At the AM05 level, Mn$_3$VCr$_3$Ru (Pmmm) (remark: doubtful: it includes the strain energy of another functional's geometry) shows a formation energy per atom of 0.03 eV per atom.